First-principles data

With r2SCAN meta-GGA, we obtain for Sn2ZrS3Se3 (P3m1) (at 2 GPa) a theoretical band gap of 0.8 eV.
With DFT (PBEsol), we obtain for monoclinic barium sodium copper oxide (Ba4NaCuO6) (#12) (remark: doubtful) a hole mass (harmonic mean over directions) of 1.161 m_e.
Calculations on trigonal hafnium tantalum carbide (HfTa2C3) (#164) with DFT-LDA yield a volume of 13 Å³ per atom.
With PET-OMat-S (machine-learned potential), we obtain for monoclinic Be2P3SbSi2 (#5) a bulk modulus of 79 GPa.
Calculations on trigonal C5GeSi5Sn (#156) with PET-MAD-S 1.6 (machine-learned potential) yield a lowest optical phonon at the zone centre (negative if imaginary) of 80.13 cm⁻¹.
Calculations on Ni3Al (I4/mmm) with DFT (PBEsol) yield a density of 7.700 g/cm³, a mean distance to the nearest neighbour of 2.469 Å, a lattice constant a of 3.601 Å, a lattice constant c of 6.756 Å and a mean distance from the Ni site to its 12 nearest neighbours of 2.494 Å. Experimentally, Ni3Al (Pm-3m) has a density of 7.5 g/cm³.
Calculations on HfScRh2Cu2Si4 (C222) with DFT (PBEsol) yield a theoretical band gap of 0.0 eV.
Calculations on orthorhombic ordered YSb0.2P0.8 (#71) with DFT (PBEsol) yield an elastic Debye temperature of 383.0 K.
Calculations on K2LuAlO4 (P2/m) with optB88-vdW yield a formation energy of -2.9 eV per atom.
Calculations on tetragonal titanium platinum phosphide (TiPt5P) (#123) with HSE06 hybrid DFT (remark: without LO-TO splitting) yield a highest zone-center phonon of 353 cm⁻¹.
Calculations on tetragonal calcium ruthenium oxide (CaRuO4) (#88) (-0.5% biaxial strain in the (001) plane) with vdW-DF-cx yield a largest spin moment on one atom of 0.931 μB.
Calculations on cubic ordered Mg0.5Cd0.5Cu (#225) with PET-OMAD-S (machine-learned potential) yield a formation energy of 0.0 eV per atom.
With r²SCANh, we obtain for rhombohedral HgSSeZn (#160) a theoretical band gap of 0.7 eV.
With HSE06 hybrid DFT, we obtain for rhombohedral AsGa2In3N4 (#160) (+2.25% uniaxial strain along [0001], other dimensions held) a density of states within about 0.2 eV of the Fermi level of 0.050 states/eV per atom, an energy relative to the unstrained cell of 5.653 meV/atom and a uniaxial stress, positive in tension of 5.152 GPa.
With PET-MAD-S 1.6 (machine-learned potential), we obtain for tetragonal tantalum vanadium palladium silicide (TaVPd2Si4) (#123) a formation energy of -0.3 eV per atom.
Calculations on In3Al4P4As3 (R3m) with r²SCAN+SOC yield an electron effective mass of 0.36 electron masses.
With PET-OMat-S (machine-learned potential), we obtain for monoclinic AsCaH (#11) a volume of 19 Å³ per atom.
Calculations on monoclinic As2BIn2N (#8) (on the lattice of In2BNP2) with r2SCAN meta-GGA yield a lowest optical phonon at the zone centre (negative if imaginary) of 45.48 cm⁻¹.
With r2SCAN meta-GGA, we obtain for monoclinic Mn3S2Te2Zn (#6) (+3.6% shear strain between [001] and [010]) a largest spin moment on one atom of 4.387 μB, an energy relative to the unstrained cell of 1.257 meV/atom and a shear stress of 0.444 GPa.
Calculations on orthorhombic BrCsF2 (#58) (at 4 GPa) with PBEsol+D3 yield a theoretical band gap of 2.9 eV.
With DFT (PBEsol), we obtain for triclinic BBaTe3 (#1) a formation energy of -0.5 eV per atom.
Calculations on monoclinic Al2As2Ga2GeSe (#5) with DFT (PBEsol) yield a volume of 23 Å³ per atom.
Calculations on hexagonal lithium calcium phosphide (LiCaP) (#187) with r2SCAN meta-GGA (remark: doubtful: two programs disagree under PBEsol) yield a mean lattice thermal conductivity at 300 K of 4.097 W/(m K), a lattice thermal conductivity across the c axis at 300 K of 3.292 W/(m K), a lattice thermal conductivity along the c axis at 300 K of 5.707 W/(m K) and a mean lattice thermal conductivity at 300 K with a single isotope of each element of 4.148 W/(m K).
With r2SCAN meta-GGA, we obtain for alpha-AgGaO2 (#166) (-3% uniaxial strain along [0001]) an energy relative to the unstrained cell of 14.55 meV/atom and a uniaxial stress, positive in tension of -12.99 GPa.
With r2SCAN meta-GGA, we obtain for tetragonal zirconium cobalt nickel silicide (ZrCoNiSi2) (#119) (-1% uniaxial strain along [001]) a lattice constant a of 3.773 Å, a lattice constant c of 9.494 Å, a density of 6.512 g/cm³, a mean distance to the nearest neighbour of 2.374 Å, a shortest distance from Ni to its first shell of neighbours of 2.240 Å and a longest distance from Ni to its first shell of neighbours of 2.240 Å.
Calculations on MnPd5 (P-62m) with HISS (remark: not the ground state) yield a transverse speed of sound in a polycrystal of 2.030 km/s and an elastic Debye temperature of 274.9 K.
With rSCAN, we obtain for monoclinic As2CdP2Sn2Zn (#5) a hole mass (harmonic mean over directions) of 0.113 m_e.
With SevenNet-l3i5 (machine-learned potential), we obtain for tetragonal titanium aluminum silicide (TiAl2Si) (#139) a volume of 15 Å³ per atom.
Calculations on Hf2ZrCu (P4/mmm) with rMGGAC (remark: doubtful: the run may have ended in a false, metastable or unconverged electronic or spin state) yield a density of states within about 0.2 eV of the Fermi level of 0.711 states/eV per atom and a mean Fermi velocity of 2.669 10⁵ m/s.
Calculations on RbTaSBr4 (C2) with DFT-LDA yield a hole mass (harmonic mean over directions) of 1.419 m_e.
Calculations on Pb2Be4S3Se3 (P3m1) with DFT (PBEsol) yield a lowest optical phonon at the zone centre (negative if imaginary) of -31.79 cm⁻¹.
With SevenNet-0 (machine-learned potential), we obtain for trigonal hafnium manganese oxide (HfMn2O6) (#162) (remark: not the ground state) a bulk modulus of 234 GPa.